crystal & space group & case & functional & remark & conduction-band effective mass [mₑ] \\
\hline
Li$_2$SrO$_2$ & P-3m1, #164 & - & WC & - & 0.74 \\
MgZnO2 & I-42d & - & DFT (PBEsol) & - & 0.27 \\
InGaB2N4 & P1 & - & DFT (PBEsol) & - & 0.30 \\
C$_2$H$_6$Hg$_2$O$_6$S$_2$ & C2/c, #15 & at 6 GPa & HSE06+D3 & - & 0.77 \\
Al$_2$SiO$_5$ & Pnnm, #58 & at 4 GPa & DFT (PBEsol) & - & 0.45 \\
CH$_8$N$_4$O$_4$S & P-1, #2 & at 2 GPa & optB88-vdW & - & 4.24 \\
C$_{12}$H$_{16}$NiO$_2$S$_8$ & P-1, #2 & - & r2SCAN+D3(BJ) & doubtful & 2.52 \\
TlMgSbBr$_6$ & P312, #149 & at 0.5 GPa & r2SCAN meta-GGA & - & 1.06 \\